PBEsol on r²SCAN+rVV10 geometries run on short-circuited Pt/o-Hf0.5Zr0.5O2/Pt heterostructure (polar Pca2_1 phase, all layers (111)-oriented), 8 cation planes thick, ordered alloy, fcc Pt strained to fit the film, abrupt single-domain model, polarization counted from cubic fluorite (remark: the same calculation in r2SCAN+rVV10 missed its lab check; an electrode reconstructed; includes any change in the interface's bonding) finished: ΔΦ_B for electrons (P away from electrode − P toward electrode) = 0.02 eV